Computed values

Calculations on near-interface H interstitial in HfSiO₄/Si(001) (0.2 Å into the amorphous HfSiO4 from interface 1, the upper (001) face of Si against HfSiO4, bonded to 1 Hf + 1 Si at charge +1, bonded to 1 Si at charge -1) with TASK (remark: one site in one model; shallow levels aren't counted; includes a wider rearrangement of the stack) yield a stable charge with the Fermi level at the VBM of Si of 1 e and a stable charge with the Fermi level at the CBM of Si of -1 e. Calculations on N on O's site near the interface of SiO2 on Si(001) (0.3 Å into Si from interface 2, 2-fold Si-coordinated site) with DFT (r2SCAN) (remark: one site in one model; shallow levels aren't counted) yield a stable charge with the Fermi level at the VBM of Si of 0.00 e and a stable charge with the Fermi level at the CBM of Si of -1 e.